DFT results

We ran r2SCAN on In2Si2O7 (Fd-3m) (at 10 GPa) and found that its directionally averaged hole effective mass (harmonic mean) is 1.579 m_0. When ordered In$_{0.5}$Ga$_{0.5}$P$_{0.5}$Sb$_{0.5}$ (P3m1, no. 156) is calculated with PBEsol, the elastic stiffness constant C$_{44}$ is 23.93 GPa, the Poisson's ratio (Hill) is 0.276, the H$_{V}$ (empirical estimate) is 4.614 GPa, the longitudinal wave velocity of the polycrystalline aggregate is 4.358 km/s, the polycrystalline shear wave velocity is 2.423 km/s and the Debye temperature from elastic constants is 268.1 K. When B2 Mo2 Ta1 (P4/mbm, no. 127) (ε$_{biax}$ = +2.4% in the (001) plane) is calculated with r2SCAN+SOC, the average volume per atom is 12.2 A^3/atom. We ran LDA on monoclinic I₅TlZn₂ (C2, monoclinic) (constrained to the CsZn₂I₅ lattice) (remark: doubtful) and found that its directionally averaged hole effective mass (harmonic mean) is 1.702 m_0. We ran r2SCAN on ordered GaP$_{0.4}$As$_{0.2}$Sb$_{0.4}$ (I$\bar{4}$m2, no. 119) (ε$_{biax}$ = -1% in the (001) plane) and found that its average volume per atom is 23.7 A^3/atom. When P2 Pt2 U1 (P4/nmm, no. 129) is calculated with LDA+SOC, the electronic density of states near the Fermi level (within about 0.2 eV) is 1.516 states/eV per atom, the highest spin moment of any atom is 1.684 Bohr magnetons and the largest absolute orbital contribution to an atom's magnetic moment is 2.951 Bohr magnetons. We ran optB86b-vdW on Co1 In1 Mg1 Zr1 (F$\bar{4}$3m, no. 216) and found that its softest optical mode frequency at q = 0 (negative if unstable) is 147.9 1/cm. When Al4 Ba1 Pb1 S8 (P422, no. 89) (ε$_{biax}$ = -3% in the (100) plane) is calculated with AM05, the theoretical bandgap is 3.07 eV.